Computed values

amorphous InGaZnO4 with a low mass density of 4.75 g cm⁻³, In atom (neighbours O at 2.03, 2.10, 2.15 and 2.23 Å; H at 1.83 Å; nearest metal Ga at 2.96 Å; 1.83 Å from the defect) at an O vacancy holding one H (charge +1; as H on metal; the missing O was bonded to 3 In; nearest metals In at 1.9 Å, In at 2.1 Å, In at 2.1 Å, Zn at 3.2 Å and Zn at 3.4 Å) by HSE06 ΔSCF on r2SCAN geometries (remark: not checked against measurements; a learned potential made the glass; without the cell's charged background, about 0.2 eV higher per unit of positive charge) → In 3d BE shift vs. mean In BE of the defect-free film -0.05 eV
a-In–Ga–Zn–O with cation ratio In:Ga:Zn = 4:2:3, In atom (with a share of the trapped electrons; neighbours O at 2.12, 2.20, 2.21, 2.23 and 2.29 Å; nearest metal In at 2.81 Å; 2.09 Å from the defect) at an O vacancy (charge 0; the missing O was bonded to 3 In; nearest metals In at 1.5 Å, In at 2.1 Å, In at 2.5 Å, Zn at 2.8 Å and Zn at 3.3 Å) by HSE06 ΔSCF on r2SCAN geometries (remark: not checked against measurements; a learned potential made the glass) → In 3d BE shift vs. mean In BE of the defect-free film -0.52 eV
amorphous In-Ga-Zn oxide (In:Ga:Zn = 2:1:2), In atom (with a share of the trapped electrons; neighbours O at 2.18, 2.21, 2.21, 2.34 and 2.36 Å; nearest metal In at 2.90 Å; 2.64 Å from the defect) at interstitial H (charge -1; as a hydroxyl; nearest metals In at 2.6 Å, In at 2.6 Å, Zn at 2.7 Å, Zn at 2.8 Å and Zn at 3.0 Å) by HSE06 ΔSCF on r2SCAN geometries (remark: not checked against measurements; a learned potential made the glass; it may ionize in a larger cell; metals trap two of the electrons, and in HSE06 such forms are almost never as stable as charge +1; includes a lasting rearrangement of the glass; without the cell's charged background, about 0.2 eV higher per unit of positive charge) → In 3d BE shift vs. mean In BE of the defect-free film -0.55 eV
amorphous In-Ga-Zn oxide (In:Ga:Zn = 1:1:4), In atom (neighbours O at 2.04, 2.14, 2.15, 2.18 and 2.19 Å; nearest metal Zn at 3.13 Å), defect-free, quenched sample 3 by LAK ΔSCF on r2SCAN geometries (remark: not checked against measurements; a learned potential made the glass) → In 3d BE shift vs. mean In BE of the defect-free film -0.24 eV
a-In–Ga–Zn–O with cation ratio In:Ga:Zn = 3:1:1, In atom (neighbours O at 2.09, 2.10, 2.17, 2.20, 2.23 and 2.31 Å; nearest metal In at 3.14 Å), defect-free, quenched sample 3 by HSE06 ΔSCF on r2SCAN geometries (remark: not checked against measurements; a learned potential made the glass) → In 3d BE shift vs. mean In BE of the defect-free film -0.30 eV
amorphous In-Ga oxide (In:Ga = 1:1), In atom (with a share of the trapped electrons; neighbours O at 2.16, 2.17 and 2.32 Å; nearest metal In at 2.93 Å; 1.85 Å from the defect) at an O vacancy (charge 0; the missing O was bonded to 2 In and 1 Ga; nearest metals In at 1.8 Å, In at 2.3 Å, Ga at 3.0 Å, Ga at 3.1 Å and Ga at 3.3 Å) by LAK ΔSCF on r2SCAN geometries (remark: not checked against measurements; a learned potential made the glass) → In 3d BE shift vs. mean In BE of the defect-free film -0.43 eV
c-In2O3, N_O–Zr_In complex, charge 0, on the In site with 6 O at 2.13 to 2.23 Å, atom: In with 1 N at 2.13 Å and 5 O at 2.16 to 2.26 Å, 2.1 Å from the defect by r2SCAN ΔSCF (remark: such values missed their lab check, which had only other elements) → In 3d core-level shift relative to the same site in the perfect crystal -0.29 eV, In 3d core-level binding energy shift relative to the average over In sites in the perfect crystal -0.28 eV, initial-state component of the indium 3d XPS chemical shift, referenced to the same crystallographic site in the defect-free host -0.18 eV, final-state relaxation contribution to the In 3d BE shift from the perfect-lattice value at the same site -0.11 eV
a-In–Ga–Zn–O with cation ratio In:Ga:Zn = 5:1:6, In atom (with a share of the trapped electrons; neighbours O at 2.14, 2.27, 2.34 and 2.42 Å; nearest metal Zn at 2.84 Å; 1.57 Å from the defect) at an O vacancy holding one H (charge -1; as H on metal; the missing O was bonded to 2 In and 2 Zn; nearest metals In at 1.6 Å, In at 1.9 Å, In at 2.5 Å, Zn at 2.5 Å and Zn at 2.8 Å) by HSE06 ΔSCF on r2SCAN geometries (remark: not checked against measurements; a learned potential made the glass; it may ionize in a larger cell; metals trap two of the electrons, and in HSE06 such forms are almost never as stable as charge +1; includes a lasting rearrangement of the glass; without the cell's charged background, about 0.2 eV higher per unit of positive charge) → In 3d BE shift vs. mean In BE of the defect-free film -0.10 eV
a-In–Ga–Zn–O with cation ratio In:Ga:Zn = 2:1:3, metal atom (of those within 4 Å) whose 1s level changes most at interstitial H (charge +1) by HSE06 ΔSCF on r2SCAN geometries (remark: not checked against measurements; a learned potential made the glass; without the cell's charged background, about 0.2 eV higher per unit of positive charge) → mean In 3d core-level binding-energy shift over 4 In sites (relative to the In mean in the defect-free film) 0.14 eV, lowest In 3d binding energy shift among 4 In sites with respect to the In average in the defect-free film -0.50 eV, In 3d BE shift vs. the defect-free film's In mean (highest of 4 sites occupied by In) 0.61 eV
amorphous In-Zn mixed oxide with a molar In-to-Zn ratio of 2:1, In atom (with a share of the trapped electrons; neighbours O at 2.19, 2.20, 2.30, 2.32 and 2.32 Å; nearest metal In at 3.04 Å; 2.42 Å from the defect) at interstitial H (charge -1; as a hydroxyl; nearest metals In at 2.3 Å, Zn at 2.3 Å, In at 2.4 Å, In at 2.5 Å and In at 2.9 Å) by HSE06 ΔSCF on r2SCAN geometries (remark: not checked against measurements; a learned potential made the glass; it may ionize in a larger cell; metals trap two of the electrons, and in HSE06 such forms are almost never as stable as charge +1; includes a lasting rearrangement of the glass; without the cell's charged background, about 0.2 eV higher per unit of positive charge) → In 3d BE shift vs. mean In BE of the defect-free film -0.40 eV
amorphous In-Zn oxide (In:Zn = 5:1), In atom (with a share of the trapped electrons; neighbours O at 2.13, 2.25, 2.26 and 2.40 Å; nearest metal In at 2.89 Å; 1.94 Å from the defect) at an O vacancy holding one H (charge -1; as H on metal; the missing O was bonded to 3 In; nearest metals In at 1.9 Å, In at 2.0 Å, In at 2.4 Å, In at 2.7 Å and Zn at 4.0 Å) by HSE06 ΔSCF on r2SCAN geometries (remark: not checked against measurements; a learned potential made the glass; the structure isn't a minimum in HSE06; it may ionize in a larger cell; metals trap two of the electrons, and in HSE06 such forms are almost never as stable as charge +1; without the cell's charged background, about 0.2 eV higher per unit of positive charge) → In 3d BE shift vs. mean In BE of the defect-free film -0.47 eV
a-In–Ga–Zn–O with cation ratio In:Ga:Zn = 3:1:2, In atom (with a share of the trapped electrons; neighbours O at 2.23, 2.34, 2.36 and 2.60 Å; nearest metal In at 3.09 Å; 1.5 Å from the defect) at an O vacancy holding one H (charge -1; as H on metal; the missing O was bonded to 3 In; nearest metals In at 1.5 Å, In at 2.2 Å, Ga at 2.5 Å, In at 2.7 Å and In at 3.5 Å) by HSE06 ΔSCF on r2SCAN geometries (remark: not checked against measurements; a learned potential made the glass; it may ionize in a larger cell; metals trap two of the electrons, and in HSE06 such forms are almost never as stable as charge +1; includes a lasting rearrangement of the glass; without the cell's charged background, about 0.2 eV higher per unit of positive charge) → In 3d BE shift vs. mean In BE of the defect-free film -0.43 eV
a-In–Ga–Zn–O with cation ratio In:Ga:Zn = 1:1:2, In atom (with a share of the trapped electrons; neighbours O at 2.18, 2.19, 2.31 and 2.32 Å; nearest metal In at 2.89 Å; 3.76 Å from the defect) at interstitial H (charge -1; as a hydroxyl; nearest metals Ga at 2.3 Å, Zn at 2.4 Å, Zn at 2.5 Å, Zn at 2.5 Å and In at 3.1 Å) by r2SCAN ΔSCF (remark: not checked against measurements; a learned potential made the glass; it may ionize in a larger cell; metals trap two of the electrons, and in HSE06 such forms are almost never as stable as charge +1; without the cell's charged background, about 0.2 eV higher per unit of positive charge) → In 3d BE shift vs. mean In BE of the defect-free film -0.63 eV
amorphous In-Ga mixed oxide with a molar In-to-Ga ratio of 3:1, In atom (with a share of the trapped electrons; neighbours O at 2.07, 2.09, 2.09 and 2.31 Å; nearest metal Ga at 2.79 Å; 1.86 Å from the defect) at an O vacancy (charge 0; the missing O was bonded to 3 In and 1 Ga; nearest metals Ga at 1.6 Å, In at 1.9 Å, In at 2.4 Å, In at 2.5 Å and In at 3.7 Å) by HSE06 ΔSCF on r2SCAN geometries (remark: not checked against measurements; a learned potential made the glass) → In 3d BE shift vs. mean In BE of the defect-free film -0.32 eV
a-In–Ga–Zn–O with cation ratio In:Ga:Zn = 4:1:1, In atom (with a share of the trapped electrons; neighbours O at 2.25, 2.25, 2.30 and 2.39 Å; nearest metal In at 3.01 Å; 3.86 Å from the defect) at interstitial H (charge -1; as a hydroxyl; nearest metals Ga at 2.5 Å, Zn at 2.7 Å, In at 2.7 Å, Zn at 3.1 Å and In at 3.2 Å) by LAK ΔSCF on r2SCAN geometries (remark: not checked against measurements; a learned potential made the glass; it may ionize in a larger cell; metals trap two of the electrons, and in HSE06 such forms are almost never as stable as charge +1; without the cell's charged background, about 0.2 eV higher per unit of positive charge) → In 3d BE shift vs. mean In BE of the defect-free film -0.34 eV
a-HfO2 on a-InGaZn4O7, In atom (bonded to 6 O at 2.14 to 2.38 Å; 4.6 Å into the amorphous InGaZn4O7 from the interface) in a stack by HSE06 ΔSCF (remark: atoms' shifts narrowly missed their lab check; one small model of the interface) → EB − ⟨EB⟩ for In 3d (average taken inside the amorphous InGaZn4O7) 0.04 eV
a-In–Ga–Zn–O with cation ratio In:Ga:Zn = 3:2:1, In atom (with a share of the trapped electrons; neighbours O at 2.21, 2.25, 2.33 and 2.35 Å; nearest metal Ga at 3.17 Å; 1.75 Å from the defect) at an O vacancy (charge 0; the missing O was bonded to 2 In and 1 Ga; nearest metals In at 1.8 Å, In at 2.3 Å, Ga at 2.6 Å, Ga at 3.0 Å and Ga at 3.3 Å) by LAK ΔSCF on r2SCAN geometries (remark: not checked against measurements; a learned potential made the glass; it may ionize in a larger cell) → In 3d BE shift vs. mean In BE of the defect-free film -1.03 eV
a-In–Ga–Zn–O with cation ratio In:Ga:Zn = 10:1:1, In atom (neighbours O at 2.08, 2.10, 2.13, 2.14 and 2.42 Å; nearest metal In at 3.16 Å; 3.72 Å from the defect) at interstitial H (charge +1; as a hydroxyl; nearest metals In at 2.6 Å, In at 2.6 Å, In at 3.0 Å, In at 3.1 Å and In at 3.2 Å) by r2SCAN ΔSCF (remark: not checked against measurements; a learned potential made the glass; includes a lasting rearrangement of the glass; without the cell's charged background, about 0.2 eV higher per unit of positive charge) → In 3d BE shift vs. mean In BE of the defect-free film 0.57 eV
a-HfO2 on a-InGaZnO4, In atom (bonded to 6 O at 2.05 to 2.38 Å; 5.5 Å into the amorphous InGaZnO4 from the interface) in a stack by PBEsol ΔSCF on HSE06 geometries (remark: atoms' shifts narrowly missed their lab check; one small model of the interface) → EB − ⟨EB⟩ for In 3d (average taken inside the amorphous InGaZnO4) -0.01 eV, initial-state In 3d core-level shift with respect to the average line position inside the a-InGaZnO4 -0.03 eV, core-hole screening contribution to the In 3d shift with respect to the average line in the interior of the amorphous InGaZnO4 0.02 eV
amorphous In-Zn mixed oxide with a molar In-to-Zn ratio of 1:1, In atom (with a share of the trapped electrons; neighbours O at 2.21, 2.22, 2.24, 2.40 and 2.46 Å; nearest metal Zn at 3.02 Å; 2.93 Å from the defect) at interstitial H (charge -1; as a hydroxyl; nearest metals In at 2.6 Å, Zn at 2.6 Å, In at 2.6 Å, Zn at 2.7 Å and In at 2.9 Å) by HSE06 ΔSCF on r2SCAN geometries (remark: not checked against measurements; a learned potential made the glass; it may ionize in a larger cell; metals trap two of the electrons, and in HSE06 such forms are almost never as stable as charge +1; without the cell's charged background, about 0.2 eV higher per unit of positive charge) → In 3d BE shift vs. mean In BE of the defect-free film -0.31 eV
a-Al2O3 on a-InGaZnO4, In atom (bonded to 5 O at 2.00 to 2.43 Å; 2.1 Å from the defect's centre; 1.1 Å into the amorphous InGaZnO4 from the interface) at an O vacancy (charge +2; 0.4 Å into the amorphous Al2O3 from the interface) in a stack by r2SCAN ΔSCF on HSE06 geometries (remark: atoms' shifts narrowly missed their lab check; one small model of the interface; includes a wider rearrangement of the stack; atoms move off their sites) → In 3d binding energy shift relative to the average inside the defect-free amorphous InGaZnO4 0.65 eV
amorphous In-Ga-Zn oxide (In:Ga:Zn = 2:2:1), In atom (with a share of the trapped electrons; neighbours O at 2.11, 2.13 and 2.18 Å; nearest metal In at 2.87 Å; 6.32 Å from the defect) at interstitial H (charge -1; as a hydroxyl; nearest metals Ga at 2.6 Å, In at 2.6 Å, Ga at 2.6 Å, In at 2.7 Å and Ga at 3.1 Å) by HSE06 ΔSCF on r2SCAN geometries (remark: not checked against measurements; a learned potential made the glass; it may ionize in a larger cell; metals trap two of the electrons, and in HSE06 such forms are almost never as stable as charge +1; without the cell's charged background, about 0.2 eV higher per unit of positive charge) → In 3d BE shift vs. mean In BE of the defect-free film -0.73 eV
HfO2 on InP(001) (In-term.), In atom (bonded to 2 O at 2.12 to 2.14 Å and 2 P at 2.54 to 2.57 Å; 0.6 Å into the InP from the interface) in a stack by PBEsol ΔSCF on HSE06 geometries (remark: atoms' shifts narrowly missed their lab check; one small model of the interface) → In 3d XPS peak shift toward higher binding energy from the average position inside the InP 0.07 eV, initial-state In 3d CLS (vs. InP interior average) -0.25 eV, ΔBE(In 3d) from final-state screening (vs. InP interior average) 0.32 eV
amorphous In-Ga-Zn oxide (In:Ga:Zn = 2:1:1), In atom (neighbours O at 2.05, 2.11, 2.16, 2.17 and 2.18 Å; nearest metal Zn at 3.06 Å; 2.52 Å from the defect) at interstitial H (charge +1; as a hydroxyl; nearest metals In at 2.5 Å, Ga at 2.7 Å, In at 2.7 Å, In at 2.8 Å and In at 3.1 Å) by LAK ΔSCF on r2SCAN geometries (remark: not checked against measurements; a learned potential made the glass; without the cell's charged background, about 0.2 eV higher per unit of positive charge) → In 3d BE shift vs. mean In BE of the defect-free film 0.56 eV
zinc-blende InP (F-43m), P on In's site, charge +2, atom: In with 4 P at 2.54 to 2.68 Å, 4.1 Å from the defect by PBEsol ΔSCF on r2SCAN geometries (remark: such values missed their lab check, which had only other elements; one k-point can split like atoms by about 0.3 eV) → In 3d binding energy shift with respect to the pristine bulk 0.53 eV
amorphous In-Zn mixed oxide with a molar In-to-Zn ratio of 1:3, In atom (with a share of the trapped electrons; neighbours O at 2.14, 2.19 and 2.20 Å; nearest metal Zn at 2.86 Å; 1.7 Å from the defect) at an O vacancy (charge 0; the missing O was bonded to 1 In and 3 Zn; nearest metals In at 1.7 Å, Zn at 1.8 Å, Zn at 1.9 Å, Zn at 2.3 Å and Zn at 3.4 Å) by r2SCAN ΔSCF (remark: not checked against measurements; a learned potential made the glass) → In 3d BE shift vs. mean In BE of the defect-free film -0.37 eV
a-HfO2 on a-InGa3Zn2O8, In atom (bonded to 4 O at 2.09 to 2.36 Å and 1 In at 2.99 Å; 1.9 Å from the defect's centre; 3.5 Å into the amorphous InGa3Zn2O8 from the interface) at an O vacancy (charge 0; 4.1 Å into the amorphous InGa3Zn2O8 from the interface) in a stack by HSE06 ΔSCF (remark: atoms' shifts narrowly missed their lab check; one small model of the interface; includes a wider rearrangement of the stack) → In 3d BE shift vs. the same atom without the defect -0.38 eV
a-In–Ga–Zn–O with cation ratio In:Ga:Zn = 2:3:1, random atom, defect-free by LAK ΔSCF on r2SCAN geometries (remark: not checked against measurements; a learned potential made the glass) → highest In 3d core-level shift among 4 sites, relative to the mean In 3d binding energy of the defect-free film 0.15 eV, 1-sigma scatter of the indium 3d core-electron binding energy shift (ΔCEBE) across 4 sites 0.37 eV, O 1s XPS binding-energy shift from the element's mean in the defect-free film (16-site average) 0.05 eV, XPS binding-energy shift of O 1s from the oxygen average in the defect-free film (lowest value among 16 sites) -0.74 eV, highest O 1s core-level shift among 16 sites, relative to the mean O 1s binding energy of the defect-free film 0.66 eV, 1-sigma scatter of the oxygen 1s core-electron binding energy shift (ΔCEBE) across 16 sites 0.42 eV
amorphous In-Ga-Zn oxide (In:Ga:Zn = 5:1:3), In atom (neighbours O at 2.04, 2.11, 2.18 and 2.28 Å; H at 1.84 Å; nearest metal Zn at 3.28 Å; 1.84 Å from the defect) at an O vacancy holding one H (charge +1; as H on metal; the missing O was bonded to 2 In, 1 Ga and 1 Zn; nearest metals In at 2.0 Å, In at 2.2 Å, Zn at 2.5 Å, Ga at 2.8 Å and Zn at 3.6 Å) by LAK ΔSCF on r2SCAN geometries (remark: not checked against measurements; a learned potential made the glass; the structure isn't a minimum in HSE06; without the cell's charged background, about 0.2 eV higher per unit of positive charge) → In 3d BE shift vs. mean In BE of the defect-free film 0.04 eV
amorphous In-Zn oxide (In:Zn = 1:5), In atom (with a share of the trapped electrons; neighbours O at 2.20, 2.20, 2.25 and 2.46 Å; nearest metal Zn at 2.85 Å; 3.07 Å from the defect) at interstitial H (charge -1; as a hydroxyl; nearest metals Zn at 2.3 Å, Zn at 2.4 Å, Zn at 2.4 Å, Zn at 2.5 Å and In at 2.8 Å) by r2SCAN ΔSCF (remark: not checked against measurements; a learned potential made the glass; it may ionize in a larger cell; metals trap two of the electrons, and in HSE06 such forms are almost never as stable as charge +1; without the cell's charged background, about 0.2 eV higher per unit of positive charge) → In 3d BE shift vs. mean In BE of the defect-free film -0.44 eV
pseudomorphic In0.5Ga0.5As on InP(001), In atom (bonded to 4 P at 2.55 to 2.56 Å; 6.7 Å into the InP from the interface) in a stack by r2SCAN ΔSCF on HSE06 geometries (remark: atoms' shifts narrowly missed their lab check; one small model of the interface; the alloy is an ordered stand-in; includes this model's interface dipole) → In 3d XPS peak shift toward higher binding energy from the average position inside the In0.5Ga0.5As 0.15 eV